{"formula": "Sc2FeSi2", "sg": "C2/m", "case": "Al substituting for Si (3-fold site), 1 in 12", "xc": "HSE12", "near-Fermi-level density of states (DOS, window half-width ≈ 0.4 eV) [states/eV per atom]": 0.246}
{"formula": "RhPt2", "sg": "#141", "xc": "DFT (PBEsol)", "near-Fermi-level density of states (DOS, window half-width ≈ 0.4 eV) [states/eV per atom]": 1.585}
{"formula": "Cu2GeS3", "sg": "Imm2", "case": "Si substituting for Ge, 1 in 5", "xc": "r²SCAN+D3(BJ)-ATM", "near-Fermi-level density of states (DOS, window half-width ≈ 0.4 eV) [states/eV per atom]": 0.110}
{"formula": "LaMnRhGe2", "sg": "#119", "case": "neutral vacancy on the rhodium sublattice, 30-atom supercell", "xc": "r2SCAN meta-GGA", "near-Fermi-level density of states (DOS, window half-width ≈ 0.4 eV) [states/eV per atom]": 0.482, "spin polarisation in the vicinity of the Fermi level [%]": 5.01, "maximum site-projected spin moment [Bohr magnetons]": 3.509}
{"formula": "HfNbCSn", "sg": "P-3m1", "xc": "HSE06 hybrid DFT", "near-Fermi-level density of states (DOS, window half-width ≈ 0.4 eV) [states/eV per atom]": 0.297}
{"formula": "Zr5AgSn3", "sg": "P63/mcm", "xc": "HSE06 hybrid DFT", "near-Fermi-level density of states (DOS, window half-width ≈ 0.4 eV) [states/eV per atom]": 0.563}
{"formula": "cubic palladium diselenide", "xc": "DFT (PBEsol)", "near-Fermi-level density of states (DOS, window half-width ≈ 0.4 eV) [states/eV per atom]": 0.561}
{"formula": "Al4Zr2C5", "sg": "#166", "case": "fluorine-on-carbon substitution (next to 3 Al and 3 Zr), 1 out of 20", "xc": "DFT (PBEsol)", "near-Fermi-level density of states (DOS, window half-width ≈ 0.4 eV) [states/eV per atom]": 0.158}
{"formula": "beta-zirconium monosilicide", "xc": "PBEsol+SOC", "near-Fermi-level density of states (DOS, window half-width ≈ 0.4 eV) [states/eV per atom]": 0.345}
{"formula": "Ti5NbRu6", "sg": "#71", "xc": "HSE06 hybrid DFT", "near-Fermi-level density of states (DOS, window half-width ≈ 0.4 eV) [states/eV per atom]": 0.235}
{"formula": "TiNb4C4", "sg": "I4/m", "case": "B substituting for C, 1 in 16", "xc": "r2SCAN meta-GGA", "near-Fermi-level density of states (DOS, window half-width ≈ 0.4 eV) [states/eV per atom]": 0.391}
{"formula": "pentatantalum trisilicide (Ta5Si3)", "sg": "#69", "case": "platinum-on-silicon substitution (10-fold site), 1 out of 12", "xc": "r2SCAN meta-GGA", "near-Fermi-level density of states (DOS, window half-width ≈ 0.4 eV) [states/eV per atom]": 0.317}
{"formula": "ScZr2Fe", "sg": "#99", "case": "neutral antisite zirconium on the iron sublattice, 32-atom supercell", "xc": "HSE06 hybrid DFT", "near-Fermi-level density of states (DOS, window half-width ≈ 0.4 eV) [states/eV per atom]": 0.720, "spin polarisation in the vicinity of the Fermi level [%]": -1.13, "total spin moment per cell [Bohr magnetons]": 6.361, "maximum site-projected spin moment [Bohr magnetons]": 2.669}
{"formula": "CoNi6Ge4", "sg": "#156", "case": "neutral germanium interstitial, 33-atom supercell", "xc": "DFT-LDA", "remark": "doubtful: the average over energy may be far from the value at the Fermi level itself, and can even change the other way", "near-Fermi-level density of states (DOS, window half-width ≈ 0.4 eV) [states/eV per atom]": 0.542}
{"formula": "AlB2-type yttrium disilicide", "case": "sodium-on-silicon substitution, dopant: Na, 4.17%", "xc": "r²SCAN+D3(BJ)", "near-Fermi-level density of states (DOS, window half-width ≈ 0.4 eV) [states/eV per atom]": 0.442}
{"formula": "K2Mo3As3", "sg": "#187", "case": "vanadium-on-molybdenum substitution (site 2 of 2), 1 out of 12", "xc": "HSE06 hybrid DFT", "near-Fermi-level density of states (DOS, window half-width ≈ 0.4 eV) [states/eV per atom]": 0.247}
{"formula": "MoNiB2", "sg": "#62", "xc": "DFT-LDA", "near-Fermi-level density of states (DOS, window half-width ≈ 0.4 eV) [states/eV per atom]": 0.286}
{"formula": "Al4Hf2NbC6", "sg": "R-3m", "case": "Zr substituting for Hf, 1 in 8", "xc": "HSE06 hybrid DFT", "near-Fermi-level density of states (DOS, window half-width ≈ 0.4 eV) [states/eV per atom]": 0.140}
{"formula": "CaF2-type nickel disilicide", "xc": "WC", "near-Fermi-level density of states (DOS, window half-width ≈ 0.4 eV) [states/eV per atom]": 0.289}
{"formula": "YbZn11", "sg": "#141", "case": "gold-on-zinc substitution (site 1 of 3), 1 out of 22", "xc": "HSE06 hybrid DFT", "remark": "doubtful", "near-Fermi-level density of states (DOS, window half-width ≈ 0.4 eV) [states/eV per atom]": 0.172}
{"formula": "Sr2Ca2La4In7Sn", "sg": "#8", "case": "intermediate pair", "xc": "HSE06 hybrid DFT", "near-Fermi-level density of states (DOS, window half-width ≈ 0.4 eV) [states/eV per atom]": 0.528}
{"formula": "Ti4Ir2Co4NiPtAl4", "sg": "#121", "xc": "N12", "remark": "doubtful: the average over energy may be far from the value at the Fermi level itself, and can even change the other way", "near-Fermi-level density of states (DOS, window half-width ≈ 0.4 eV) [states/eV per atom]": 0.661}
{"formula": "Ir2CoNiAl4", "sg": "#123", "case": "silver-on-nickel substitution, 1 out of 4", "xc": "DFT-LDA", "near-Fermi-level density of states (DOS, window half-width ≈ 0.4 eV) [states/eV per atom]": 0.432, "total spin moment per cell [Bohr magnetons]": 0.003, "maximum site-projected spin moment [Bohr magnetons]": 0.005}
{"formula": "LuScV3O8", "sg": "#8", "xc": "TM", "near-Fermi-level density of states (DOS, window half-width ≈ 0.4 eV) [states/eV per atom]": 0.311, "spin polarisation in the vicinity of the Fermi level [%]": 95.15, "maximum site-projected spin moment [Bohr magnetons]": 1.603}